HSE06 hybrid DFT run on Be3Zn3S5Se in P3m1, (0001) biaxial strain, ε = -1% finished: calculated band gap = 2.90 eV
HSE06 hybrid DFT run on YWN3 in Pm, (001) biaxial strain, ε = -1.2% finished: calculated band gap = 1.37 eV
CAM-B3LYP run on KBaSF in P4/nmm finished: calculated band gap = 6.64 eV
r2SCAN meta-GGA run on Ba4AsSbBr2 in P2/m finished: calculated band gap = 1.20 eV
GGA-PBEsol run on ScYO2 in R-3m, in the unit cell of LaYO2 finished: calculated band gap = 0.00 eV
HISS run on BeSnGe2P4 in I-4 finished: calculated band gap = 0.00 eV
revTPSS run on SiGe in P63mc, (10-10) biaxial strain, ε = +1% finished: calculated band gap = 0.34 eV; vs lab value: Si0.5Ge0.5 (alloy, amorphous): optical gap 1.45 eV (film, hydrogenated a-Si,Ge:H, about 50 at.% Ge, glow discharge, Tauc plot)
HSE06+D3(BJ) run on TeSe2 in R-3m finished: calculated band gap = 0.40 eV
PBE0 run on CsRbPb2STe2 in Cm finished: calculated band gap = 1.95 eV
HSE06+D3(BJ) run on InAlSe3 in C2/m, under 1.5 GPa pressure finished: calculated band gap = 1.40 eV
r2SCAN meta-GGA run on Ba2ZnSeO6 in Fm-3m, biaxially strained by +2.4% in the (001) plane, cell otherwise fixed finished: calculated band gap = 0.00 eV
r2SCAN meta-GGA run on NaBiSe2 in R-3m finished: calculated band gap = 1.47 eV
PBEsol+DMFT run on HfTi2InC in P4/mmm finished: calculated band gap = 0.00 eV
SOGGA run on AlB2P3 in P3m1, under 12 GPa pressure finished: calculated band gap = 0.00 eV
r²SCAN0 run on BaBeSbH in P3m1 finished: calculated band gap = 2.70 eV
HSE06 hybrid DFT run on Ti6NbAlC4 in P-6m2 finished: calculated band gap = 0.00 eV
HSE06 hybrid DFT run on NaZn2AlS4 in I-42m finished: calculated band gap = 3.64 eV
HSE03 run on InAl3N4 in P3m1, at 16 GPa finished: calculated band gap = 2.52 eV
SCAN+rVV10 run on antiperovskite Sc3AlC in Pm-3m finished: calculated band gap = 0.00 eV
rev-vdW-DF2 run on Nb2B in R3m finished: calculated band gap = 0.00 eV
GGA-PBEsol run on Al3P2As in P-4m2, under 4 GPa pressure finished: calculated band gap = 1.20 eV
optB86b-vdW run on MgLa2 in Cmcm finished: calculated band gap = 0.00 eV
HISS run on Cu4TiTe4 in I-42m finished: calculated band gap = 1.74 eV
GGA-PBEsol run on WRuCoNi in Pmmm finished: calculated band gap = 0.00 eV